DFT results

r²SCAN predicts that BiInSnO6 (space group P42nm) has a number of 5p electrons per indium atom in filled states of 0.7, a centroid of the occupied In 5p PDOS (E$_{VBM}$ = 0) of -3.11 eV, a number of 5s electrons per tin atom in filled states of 0.6, a centroid of the occupied Sn 5s PDOS (E$_{VBM}$ = 0) of -6.32 eV, a number of 5p electrons per tin atom in filled states of 0.9 and a centroid of the occupied Sn 5p PDOS (E$_{VBM}$ = 0) of -3.68 eV.

r²SCAN gives tetragonal ScMg$_2$Bi (space group #123) a number of 3d electrons per scandium atom in filled states of 2.2, an occupied Sc 3d band centre relative to E$_F$ of -1.61 eV, a number of 6s electrons per bismuth atom in filled states of 1.8, an occupied Bi 6s band centre relative to E$_F$ of -11.92 eV, a number of 6p electrons per bismuth atom in filled states of 4.3 and an occupied Bi 6p band centre relative to E$_F$ of -3.67 eV.

r2SCAN+U gives cubic PuO$_3$ (space group #221) a number of 6d electrons per plutonium atom in filled states of 1.4, a centroid of the occupied Pu 6d PDOS (E$_{VBM}$ = 0) of -3.75 eV, a number of 5f electrons per plutonium atom in filled states of 4.6, a centroid of the occupied Pu 5f PDOS (E$_{VBM}$ = 0) of -2.46 eV, a number of 2p electrons per oxygen atom in filled states of 4.4 and a centroid of the occupied O 2p PDOS (E$_{VBM}$ = 0) of -2.82 eV.

r²SCAN gives orthorhombic CaBiO$_3$ (space group #62) a number of 6s electrons per bismuth atom in filled states of 1.4, an occupied Bi 6s band centre relative to E$_F$ of -8.83 eV, a number of 6p electrons per bismuth atom in filled states of 1.3, an occupied Bi 6p band centre relative to E$_F$ of -3.86 eV, a number of 2p electrons per oxygen atom in filled states of 5.1 and an occupied O 2p band centre relative to E$_F$ of -2.39 eV.

r2SCAN+rVV10 predicts that monoclinic Tl$_5$I$_6$ (space group #12) has a number of 6s electrons per thallium atom in filled states of 1.9, an occupied Tl 6s band centre relative to E$_F$ of -4.20 eV, a number of 6p electrons per thallium atom in filled states of 1.0, a number of 5p electrons per iodine atom in filled states of 5.2 and an occupied I 5p band centre relative to E$_F$ of -1.67 eV.

r²SCAN gives triclinic PON (space group #1) a number of 3p electrons per phosphorus atom in filled states of 1.3, a centroid of the occupied P 3p PDOS (E$_{VBM}$ = 0) of -7.24 eV, a number of 2p electrons per oxygen atom in filled states of 4.7, a centroid of the occupied O 2p PDOS (E$_{VBM}$ = 0) of -5.26 eV, a number of 2p electrons per nitrogen atom in filled states of 4.4 and a centroid of the occupied N 2p PDOS (E$_{VBM}$ = 0) of -2.91 eV.

r²SCAN gives orthorhombic La$_4$AuGaN (space group #63) a number of 4s electrons per gallium atom in filled states of 1.2, an occupied Ga 4s band centre relative to E$_F$ of -5.69 eV, a number of 4p electrons per gallium atom in filled states of 2.2, an occupied Ga 4p band centre relative to E$_F$ of -1.00 eV, a number of 2p electrons per nitrogen atom in filled states of 3.9 and an occupied N 2p band centre relative to E$_F$ of -2.92 eV.

r²SCAN predicts that cubic ScPdZnAl (space group #216) has a number of 3d electrons per scandium atom in filled states of 2.1, an occupied Sc 3d band centre relative to E$_F$ of -2.15 eV, a number of 4d electrons per palladium atom in filled states of 9.3, an occupied Pd 4d band centre relative to E$_F$ of -3.60 eV, a number of 3d electrons per zinc atom in filled states of 9.9 and an occupied Zn 3d band centre relative to E$_F$ of -7.71 eV.

r²SCAN predicts that monoclinic InAs$_3$O$_9$ (space group #9) has a number of 5s electrons per indium atom in filled states of 0.5, a centroid of the occupied In 5s PDOS (E$_{VBM}$ = 0) of -5.56 eV, a number of 5p electrons per indium atom in filled states of 0.7, a centroid of the occupied In 5p PDOS (E$_{VBM}$ = 0) of -3.81 eV, a number of 4s electrons per arsenic atom in filled states of 0.5 and a centroid of the occupied As 4s PDOS (E$_{VBM}$ = 0) of -8.75 eV.

r2SCAN+rVV10 gives Cs3RbF (space group P21/c) a number of 5p electrons per cesium atom in filled states of 6.0, an occupied Cs 5p band centre relative to E$_F$ of -10.86 eV, a number of 4p electrons per rubidium atom in filled states of 6.0, an occupied Rb 4p band centre relative to E$_F$ of -13.65 eV, a number of 2p electrons per fluorine atom in filled states of 5.9 and an occupied F 2p band centre relative to E$_F$ of -5.52 eV.

r2SCAN+rVV10 gives K2Na2ZnAs2 (space group R-3m) a number of 3p electrons per potassium atom in filled states of 6.0, a centroid of the occupied K 3p PDOS (E$_{VBM}$ = 0) of -14.25 eV, a number of 3d electrons per zinc atom in filled states of 9.9, a centroid of the occupied Zn 3d PDOS (E$_{VBM}$ = 0) of -6.74 eV, a number of 4s electrons per arsenic atom in filled states of 1.8 and a centroid of the occupied As 4s PDOS (E$_{VBM}$ = 0) of -9.50 eV.

r²SCAN gives tetragonal La$_2$ScPt$_4$Ge$_3$ (space group #115) a number of 5d electrons per platinum atom in filled states of 9.0, an occupied Pt 5d band centre relative to E$_F$ of -3.84 eV, a number of 4s electrons per germanium atom in filled states of 1.4, an occupied Ge 4s band centre relative to E$_F$ of -9.25 eV, a number of 4p electrons per germanium atom in filled states of 2.9 and an occupied Ge 4p band centre relative to E$_F$ of -3.63 eV.